{"compound": "Al(CH3)2ClF* → Al(CH3)ClF* + CH3* step on Al-terminated D0₂₃ ZrAl3(110)", "method": "rev-vdW-DF2", "d(Al–C) at the transition state for the bond being cleaved [Å]": 2.17, "ν‡ (magnitude of the imaginary frequency, fixed slab) [cm⁻¹]": 65, "Q_ads^TS (Bader, net) [e]": -1.11, "ΔZPE‡ (forward) [eV]": 0.00}
{"compound": "the reaction Al(EtCp)* → Al* + (EtCp)* on Al/Ru-terminated RuAl(110)", "method": "rev-vdW-DF2", "remark": "the barrier may be too low, as DFT didn't follow the whole path; DFT didn't follow the whole path", "d(Al–C) at the transition state for the bond being cleaved [Å]": 2.70, "ν‡ (magnitude of the imaginary frequency, fixed slab) [cm⁻¹]": 54, "Q_ads^TS (Bader, net) [e]": 0.61, "ΔZPE‡ (forward) [eV]": -0.09}
{"compound": "dissociation of adsorbed Al(CH2CHCH2)Cl2 into adsorbed AlCl2 and CH2CHCH2 on the Al-terminated Ni2Al3(10-11) surface", "method": "rev-vdW-DF2", "d(Al–C) at the transition state for the bond being cleaved [Å]": 2.89, "ν‡ (magnitude of the imaginary frequency, fixed slab) [cm⁻¹]": 56, "ΔZPE‡ (forward) [eV]": -0.01}
{"compound": "reaction Al(CH3CH(CH2)CH3)Cl2* → AlCl2* + CH3CH(CH2)CH3* on Al/Cu-terminated η2-CuAl(001) (axes b < c < a)", "method": "rev-vdW-DF2", "d(Al–C) at the transition state for the bond being cleaved [Å]": 2.80, "ν‡ (magnitude of the imaginary frequency, fixed slab) [cm⁻¹]": 41, "Q_ads^TS (Bader, net) [e]": -0.58, "ΔZPE‡ (forward) [eV]": -0.04}